First-principles data

formula	space group	case	method	remark	computed band gap [eV]	lab value
AlAsInSb	#17	-	rev-vdW-DF2	doubtful: the gap is so narrow that the bands may be crossed or inverted	0.04	-
ScInS3	P21/m	+0.75% uniaxial strain along [010]	DD-RSH-CAM	-	3.37	-
MoS5Se3V3	#156	using the W3MoS5Se3 cell parameters	rVV10	-	0.00	-
Li2InAlSe2S2	C2	-	LDA	-	2.48	-
CdSe	#136	[110], [001] shear strain component = +2.4%	WC	-	0.74	unstrained CdSe (phase not stated): band gap 1.8 eV (300 K, direct; wurtzite or zinc blende not distinguished)
BSi2As	I-42d	+1.5% biaxial strain in the (001) plane	HSE06	-	0.60	-
Al5As4In2P3	#160	biaxially strained by +1% in the (0001) plane, cell otherwise fixed	mBEEF	-	1.58	-
Zr2S3Se	C2/m	-	HSE06+D3(BJ)	-	1.08	-
2H-S2W	-	at p = 6 GPa	GFN1-xTB (tight binding)	-	1.53	S2W (2H, P63/mmc) at ambient pressure: band gap 1.4 eV (bulk, indirect)
GaIr3V2	#123	-	LAK	-	0.00	-
C40 CrSi2	P6222	-3.6% uniaxial strain along [0001], other dimensions held	PBEsol	-	0.32	unstrained CrSi2 (P6222): band gap 0.3 eV (approximate value)
C2Hf3NbSi2	#156	-	HISS	-	0.00	-
C2Nb4PSn	#187	using the Nb4GaC2P cell parameters	HSE06	-	0.00	-
GeNiRu	#129	-	LDA	-	0.00	-
BaCaSr2Te4	#10	+0.5% (100) biaxial strain	HSE06	-	2.38	-
tetragonal BaO2	I4/mmm	-3% uniaxial strain along [100]	DD-r2SCANH	-	5.13	-
GeK2MgTe4	#121	-	HSE06	-	1.44	-
AlAuGa4Sb6	#156	-	HSE06	-	0.00	-
I2K2NaORb	#107	-	PBEsol	-	1.30	-
Ca3NbVO8	Cm	-	HSE06	-	5.30	-
InKS	#11	-	r2SCAN	-	1.21	-
Cd2HgTe4Zn	#156	[0001], [11-20] shear strain component = +2.25%	PBEsol+U	doubtful: the gap is so narrow that the bands may be crossed or inverted	0.11	-
CoBiSe	Pmn21	-	HSEsol	-	0.00	-
AlGaZr	#51	-	HISS	-	0.00	-